{"compound": "HfNbN2", "space_group": "P-3m1", "system": "neutral Nb vacancy, 32-atom cell", "method": "vdW-DF2", "density of states within about 0.4 eV of the Fermi energy [states/eV per atom]": 0.296}
{"compound": "TaNb2N3", "space_group": "R32", "system": "neutral Nb vacancy, under -1% of biaxial strain in the (0001) plane, 24-atom cell", "method": "DFT-PBEsol", "net spin magnetisation per cell [Bohr magnetons]": 0.995, "largest atomic spin magnetic moment [Bohr magnetons]": 0.106}
{"compound": "h-BN-type magnesium oxide(11-20)", "system": "5.3 Å film", "expt.": "MgO (Fm-3m): mean surface energy 1 J/m² (298 K, in vacuum or inert gas)", "method": "rigid-ion Morse (force field)", "specific surface energy [J/m2]": 1.17}
{"compound": "Mg2CdZnO4", "space_group": "R3m", "system": "(11-20) surface, 6.2 Å film", "method": "MACE-MPA-0+D3(BJ) (machine-learned potential)", "specific surface energy [J/m2]": 1.77}